Computed values

Compound  Space group  System  Theory  Remark  Net p spin on the atom (in its PAW sphere) [electrons]
α-quartz SiO2  P3221  interstitial Ag, charge 0, spin 1/2, about C2 symmetry, nucleus: O with 2 Si at 1.62 Å, 4.57 Å from the atom with the most spin, mean of 2 alike  HSE06 hybrid DFT  this charge is never the stable one  0.004
baddeleyite-type HfO2  -  point defect N_O, charge +2, spin 1/2, on the O site with 3 Hf at a mean 2.08 Å, about C1 symmetry, nucleus: O with 1 N at 1.39 Å and 3 Hf at 2.26 to 2.28 Å, 1.39 Å from the atom with the most spin  HSE06 hybrid DFT  -  0.082
beta-Ga2O3  -  N_O-V_O complex, charge 0, spin 1/2, on the O site with 3 Ga at a mean 1.91 Å and the O site with 4 Ga at a mean 2.01 Å, about Cs symmetry, nucleus: N with 4 Ga at 1.91 to 1.98 Å, part of the defect, 4.16 Å from the atom with the most spin  HSE06 hybrid DFT  this charge is never the stable one  0.018
α-Al2O3  R-3c  Fe on Al's site, charge -1, spin 2, about C1 symmetry, nucleus: O with 3 Al at 1.80 to 1.92 Å and 1 Fe at 2.00 Å, 2.0 Å from the atom with the most spin  HSE06 hybrid DFT  -  0.031
GaN  -  point defect Fe_i, charge +2, spin 2, about Cs symmetry, nucleus: N with 4 Ga at 1.97 to 2.00 Å, 2.45 Å from the atom with the most spin, mean of 2 alike  HSE06 hybrid DFT  -  0.032
GaInO4Zn  P2/m, monoclinic  point defect N_i, Ga and Zn ordered in rows, charge +1, spin 1, about Cs symmetry, nucleus: O with 1 N at 1.24 Å, 1 Ga at 2.11 Å and 1 In at 2.31 Å, 1.24 Å from the atom with the most spin  HSE06 hybrid DFT  this charge is never the stable one  0.440
ordered Hf0.5Zr0.5O2  Pc, monoclinic  point defect Ge_Hf, polar orthorhombic phase, Hf and Zr in alternate (001) planes, charge +1, spin 1/2, about C1 symmetry, nucleus: O with 1 Ge at 1.98 Å, 1 Hf at 2.09 Å and 1 Zr at 2.24 Å, 2.32 Å from the atom with the most spin  HSE06 hybrid DFT  -  0.223
α-quartz GeO2  P3_121, trigonal  point defect F_O, charge 0, spin 1/2, about C1 symmetry, nucleus: O with 2 Ge at 1.74 to 1.77 Å, 1.77 Å from the atom with the most spin  HSE06 hybrid DFT  this charge is never the stable one  0.097
β-N4Si3  P6_3/m, hexagonal  point defect Pt_Si, charge -1, spin 1/2, about C1 symmetry, nucleus: N with 3 Si at 1.74 to 1.78 Å, 3.04 Å from the atom with the most spin  HSE06 hybrid DFT  -  0.020
AlN  -  point defect C_N, charge +2, spin 1/2, about Cs symmetry, nucleus: N with 1 C at 1.59 Å and 3 Al at 1.81 to 2.01 Å, 1.59 Å from the atom with the most spin  HSE06 hybrid DFT  this charge is never the stable one; the ground state is unsure  0.057
hexagonal La2O3  -  V_La-V_O complex, charge -2, spin 1/2, on the O site with 4 La at a mean 2.39 Å, about Cs symmetry, nucleus: O with 6 La at 2.61 to 2.81 Å, 6.52 Å from the atom with the most spin, mean of 2 alike  HSE06 hybrid DFT  -  0.005
OZn  -  In_Zn-V_Zn complex, charge +1, spin 1, about Cs symmetry, nucleus: O with 3 Zn at 2.00 to 2.02 Å, with the most spin, mean of 2 alike  HSE06 hybrid DFT  -  0.689
rutile TiO2  P42/mnm  Cu on Ti's site, charge +2, spin 5/2, about C1 symmetry, nucleus: O with 2 Ti at 1.90 Å and 1 Cu at 1.95 Å, 1.95 Å from the atom with the most spin  HSE06 hybrid DFT  a lower, rearranged state exists  0.126
tetragonal O3SrTi  I4/mcm, tetragonal  point defect Cu_Ti, charge -2, spin 1/2, about C1 symmetry, nucleus: O with 1 Ti at 1.80 Å, 1 Cu at 2.07 Å and 4 Sr at 2.60 to 2.87 Å, 2.07 Å from the atom with the most spin  HSE06 hybrid DFT  some of the distortion may be the host's own  0.021
sinoite (N2OSi2)  -  point defect B_Si, charge +1, spin 1, about C1 symmetry, nucleus: O with 2 Si at 1.61 to 1.65 Å, 2.68 Å from the atom with the most spin  HSE06 hybrid DFT  -  0.022
cubic Y2O3  Ia-3  interstitial O, charge +1, spin 1/2, about C1 symmetry, nucleus: O with 4 Y at 2.26 to 2.35 Å, 2.85 Å from the atom with the most spin  HSE06 hybrid DFT  -  0.025